Computed values

1. an isolated pair of neutral Y and Mo atoms, lowest electronic state found: scalar-relativistic r²SCAN excitation energy from the lowest to the next electron configuration found at 0.35 Å 0.55 eV, excitation energy from the lowest to the next electron configuration found at 1 Å 0.41 eV, excitation energy from the lowest to the next electron configuration found at 1.2 Å 0.02 eV, excitation energy from the lowest to the next electron configuration found at 1.3 Å 0.70 eV, excitation energy from the lowest to the next electron configuration found at 1.6 Å 0.76 eV, excitation energy from the lowest to the next electron configuration found at 1.8 Å 0.19 eV
2. bare CoSi2(111), ending in a Si-Co-Si trilayer, surface Co atom (bonded to 7 Si, and to C of the adsorbate; 0.5 Å below the adsorbate-free surface's top heavy atom) beside reacted CF2 (split into CF (on Co and Si) and F (on Si)), coverage 0.91 per nm²: PBEsol ΔSCF on r²SCAN+rVV10 geometries (remark: its lab check passed, but had no case like this; other products may be lower) EB(Co 2p3/2) − EB(substrate Co 2p3/2) -0.21 eV